Simulation summary

Crystal & Case & Method & Remark & Result \\
\hline
the reaction CH3CHC(O)CHCCC* → CH2CHC(O)CHCCC* + H* on Ir(211) & - & r2SCAN+rVV10//rev-vdW-DF2 & not checked against measurements & reaction energy at infinite separation of the adsorbed species -0.69 eV \\
the reaction Co(iPr-amd)2* → Co(iPr-amd)* + iPr-amd* on Co/Si-terminated CoSi(100) & iPr-amd: N,N'-diisopropylacetamidinate & optB88-vdW//rev-vdW-DF2 & this method puts whole depositions too far uphill; close to its periodic image, so may depend on the cell's size & reaction energy at infinite separation of the adsorbed species -0.78 eV \\
methylated amorphous SiO$_{2}$ with 2.8 × 10¹⁴ Si-CH$_{3}$/cm² and 1.4 × 10¹⁴ OH/cm² (SiOCH model) & reaction O-H* + WF6 → O-WF5* + HF, 1.45 nm² supercell & r2SCAN+rVV10 & not checked against measurements; one patch of a glass that a learned potential made; the slab may have a lower form & reaction energy to the adsorbed products, relative to the separated reactants -0.35 eV; reaction energy to the fully separated products, referenced to the separated reactants -0.18 eV; reaction energy for desorption of the gaseous product 0.17 eV \\
reaction Ru(acac)(CO)* → Ru(CO)* + acac* on Ru/Si-terminated CsCl-type RuSi(110) & acac: acetylacetonate & optB88-vdW//rev-vdW-DF2 & this method puts whole depositions too far uphill & reaction energy at infinite separation of the adsorbed species 0.91 eV \\
splitting of CH$_{3}$CH* into CH$_{3}$* + CH* on the mixed aluminum/rhodium-terminated RhAl(110) surface & - & rev-vdW-DF2 & not checked against measurements & reaction energy at infinite separation of the adsorbed species 0.44 eV \\
SiBrI_ads → SiI_ads + Br_ads on silicon-terminated tetragonal WSi$_{2}$(112) & - & rev-vdW-DF2 & not checked against measurements & reaction energy at infinite separation of the adsorbed species -0.32 eV \\
reaction Ti(CH$_{3}$)Br$_{3}$* → TiBr$_{3}$* + CH$_{3}$* on Al-terminated γ-TiAl(110) & - & r2SCAN+rVV10//rev-vdW-DF2 & this method puts whole depositions too far uphill; the energy of spin polarization is rev-vdW-DF2's; the slab's lower magnetic state isn't used & reaction energy at infinite separation of the adsorbed species 0.45 eV \\
reaction BC* → B* + C* on Si-terminated IrSi(011) (axes b < a < c) & - & optB88-vdW//rev-vdW-DF2 & not checked against measurements; the surface itself rearranges & reaction energy at infinite separation of the adsorbed species 1.14 eV \\
surface reaction CH$_{2}$CHCHCH$_{2}$O* + O* ⟶ CH$_{2}$CHCHCHO* + OH* on the Ru(0001) slab & - & r2SCAN+rVV10//rev-vdW-DF2 & not checked against measurements & reaction energy at infinite separation of the adsorbed species 0.27 eV \\
hydroxylated monoclinic ZrO2(-111), with 4.5 bridging OH per nm² & reaction O-H* + O-Hf(C5H5)(NMe2)2* → (O)2Hf(C5H5)(NMe2)* + HNMe2 (later ligand exchange; following O-H* + HfCp(NMe2)3 → O-Hf(C5H5)(NMe2)2* + HNMe2; the grafted Hf is bonded to two O of the surface), 1.33 nm² cell & r2SCAN+rVV10 & not checked against measurements & ΔE$_{rxn}$ (separated products) 0.45 eV; reaction energy to infinitely separated products (best site among those sampled) 0.18 eV; ΔE$_{r}$ to the adsorbed product state, prior to desorption -0.06 eV; energy cost of desorbing the gaseous product from the surface 0.51 eV \\
amorphous TiO2 with 4.1 OH per nm² & reaction C6H6N* + H2O → aniline + OH* at a full inhibitor layer of aniline (bound by aniline + OH* → C6H6N* + H2O; 2.7 per nm²), 1.46 nm² cell & HSE06-D3(BJ)//r2SCAN+rVV10 & r2SCAN+rVV10 missed its lab check on layers' densities and losses; one patch of a glass that a learned potential made & reaction energy to the adsorbed products, relative to the separated reactants -0.96 eV; reaction energy to the fully separated products, referenced to the separated reactants 0.00 eV; reaction energy for desorption of the gaseous product 0.97 eV \\
Si(100)-(2×1), with one H on each dimer atom & etch step (*Si)SiH3 → *SiH + SiH2(g) (SiH2 leaving; once the site has reacted with 2 H2), 1.18 nm² cell & rev-vdW-DF2//r2SCAN+rVV10 & r2SCAN+rVV10 missed its lab check on desorption; may include the relief of strain in an etched pit & ΔE$_{rxn}$ (to separated products) 2.60 eV \\
elementary step CH$_{2}$C(NH)NH$_{2}$* → CH$_{2}$C(N)NH$_{2}$* + H* at the Ni/Si-terminated (111) surface of NiSi & - & optB88-vdW//rev-vdW-DF2 & not checked against measurements & reaction energy at infinite separation of the adsorbed species -0.52 eV \\
the reaction NHNH* → NHN* + H* on Rh(111) & - & RPBE//rev-vdW-DF2 & not checked against measurements & reaction energy at infinite separation of the adsorbed species -0.27 eV \\
surface reaction CH$_{3}$CH$_{2}$CO* + O* ⟶ CH$_{3}$CHCO* + OH* on the Co(0001) slab & - & r2SCAN+rVV10//rev-vdW-DF2 & not checked against measurements & reaction energy at infinite separation of the adsorbed species 0.25 eV \\
reaction Al(acac)(CH3)2* → Al(acac)(CH3)* + CH3* on Mo(111) & acac: acetylacetonate & r2SCAN+rVV10//rev-vdW-DF2 & this method puts whole depositions too far uphill & reaction energy at infinite separation of the adsorbed species -0.77 eV \\
CH$_{3}$C(CH$_{2}$)(CH$_{3}$)N* → CH$_{3}$C(CH$_{2}$)CH$_{3}$* + N* on the Si-terminated TaSi$_{2}$(10$\bar{1}$2) surface & - & r2SCAN+rVV10//rev-vdW-DF2 & not checked against measurements; the surface itself rearranges & reaction energy at infinite separation of the adsorbed species 0.29 eV \\
amorphous HfO$_{2}$ surface with an OH density of 6.7 nm⁻² & reaction [I]* + Hf(NMe2)4 → NMe2* + [I]Hf(NMe2)3 (Hf(NMe2)4 = tetrakis(dimethylamido)hafnium) at a full inhibitor layer of iodoethane (bound by EtI → C2H5* + I*; 1.7 per nm²), less one molecule per cell,, 1.19 nm² supercell & rev-vdW-DF2//r2SCAN+rVV10 & not checked against measurements; one patch of a glass that a learned potential made; other bonds change too; the separated products may be too high & reaction energy to the fully separated products, referenced to the separated reactants -0.69 eV \\
clean (001) surface of C54-type TiSi$_{2}$ & reaction [C2H3O2]* + Hf(NMe2)4 → NMe2* + [C2H3O2]Hf(NMe2)3* (Hf(NMe2)4 = tetrakis(dimethylamido)hafnium) at a full inhibitor layer of acetic acid (bound by AcOH → C2H3O2* + H*; 3.2 per nm²), less one molecule per cell,, 1.57 nm² supercell & rev-vdW-DF2//r2SCAN+rVV10 & not checked against measurements; the slab has a lower form & reaction energy to the adsorbed products, relative to the separated reactants -1.00 eV \\
dissociation of cyclic CH(SiI$_{3}$)CHCHCHCH* into (Cp)* + SiI$_{3}$* on Si-terminated Mo$_{3}$Si(110) & - & RPBE//rev-vdW-DF2 & not checked against measurements & reaction energy at infinite separation of the adsorbed species -0.57 eV \\
clean Cu(111) & reaction C2H3O2* + H2 → AcOH + H* at a full inhibitor layer of acetic acid (bound by AcOH → C2H3O2* + ½ H2; 6.7 per nm²), 1.48 nm² supercell & rev-vdW-DF2//r2SCAN+rVV10 & r2SCAN+rVV10 missed its lab check on layers' densities and losses & ΔE$_{r}$ for non-interacting reactants going to non-interacting products, with the surface annealed 0.46 eV \\
TiN(111), with a full layer of O in the places of the next N, and H on one O in three & reaction O-H* + MoOF4 → O-MoF4(OH)*, 0.93 nm² cell & rev-vdW-DF2//r2SCAN+rVV10 & not checked against measurements & reaction energy to the adsorbed products, relative to the separated reactants -0.97 eV \\
the reaction MoOI4* → MoI4* + O* on Mo/Si-terminated tetragonal MoSi2(110) & - & r2SCAN+rVV10//rev-vdW-DF2 & this method puts whole depositions too far uphill & reaction energy at infinite separation of the adsorbed species -0.80 eV \\
transformation of surface-bound Mo(NH$_{3}$)Br$_{2}$ into surface-bound Mo(HBr)(NH$_{2}$)Br on the Mo/N-terminated (001) facet of β-phase Mo$_{2}$N & - & r2SCAN+rVV10//rev-vdW-DF2 & this method puts whole depositions too far uphill & reaction energy at infinite separation of the adsorbed species 1.59 eV \\
amorphous Si$_{3}$N$_{4}$ with 4.3 NH$_{2}$ and 4.3 NH per 100 Å² of surface & reaction C4H7O2* + H* → nPrCOOH at a full inhibitor layer of butanoic acid (bound by nPrCOOH + NH2* → C4H7O2* + NH3; 4.3 per nm²), 1.16 nm² supercell & r2SCAN+rVV10 & this method missed its lab check on layers' densities and losses; its edge-sharing tetrahedra may be unusually reactive; one patch of a glass that a learned potential made; the slab has a lower form & E$_{rxn}$, adsorbed final state 2.59 eV; ΔE$_{rxn}$ to the separated products 4.39 eV; reaction energy for desorption of the gaseous product 1.80 eV \\
amorphous Al$_{2}$O$_{3}$ surface with an OH density of 7.2 nm⁻² & reaction C4H10O3P* + H2O → BuPO3H2 + OH* at a full inhibitor layer of butylphosphonic acid (bound by BuPO3H2 + OH* → PC4H10O3* + H2O; 5.4 per nm²), 1.11 nm² supercell & r2SCAN+rVV10 & this method missed its lab check on layers' densities and losses; one patch of a glass that a learned potential made; other bonds change too; the reference surface relaxed to a lower form; the slab has a lower form & reaction energy to the fully separated products, referenced to the separated reactants 1.42 eV \\
clean W(110) & reaction Ru(chd)(CO)3 → Ru(chd)(CO)2* + CO* (Ru(chd)(CO)3 = tricarbonyl(1,3-cyclohexadiene)ruthenium), 1.13 nm² supercell & rev-vdW-DF2//r2SCAN+rVV10 & not checked against measurements & reaction energy to the adsorbed products, relative to the separated reactants -5.21 eV \\
reaction AlH(Cp)* → Al(Cp)* + H* on Al-terminated RuAl(100) & - & rev-vdW-DF2 & this method puts whole depositions too far uphill & reaction energy at infinite separation of the adsorbed species 0.59 eV \\
surface dissociation step CH3C(C)N* + * → CH3CC* + N* on Al/Ni-terminated NiAl(110) & - & r2SCAN+rVV10//rev-vdW-DF2 & not checked against measurements & reaction energy at infinite separation of the adsorbed species -0.06 eV \\
the reaction AlCl2* + CuCl* → AlCl3* + Cu* on Al-terminated θ-CuAl2(001) & - & RPBE//rev-vdW-DF2 & this method puts whole depositions too far uphill; the surface itself rearranges & reaction energy at infinite separation of the adsorbed species 0.05 eV \\
reaction Zr(N(CH3)2)* + H* → Zr* + HN(CH3)2* on Si-terminated ZrSi2(021) (axes c < a < b) & - & RPBE//rev-vdW-DF2 & this method puts whole depositions too far uphill & reaction energy at infinite separation of the adsorbed species 1.29 eV \\
*SiCl$_{2}$ → *SiCl + *Cl over Ni(111) & - & rev-vdW-DF2 & not checked against measurements & reaction energy at infinite separation of the adsorbed species -0.58 eV \\